r²SCAN gives AcBiCd2O6 [R3] an energy above hull of 38 meV/atom, a cohesive energy of 4.26 eV/atom, a density of 8.25 g/cm³ and a formation energy with spin-orbit coupling of -1.717 eV/atom.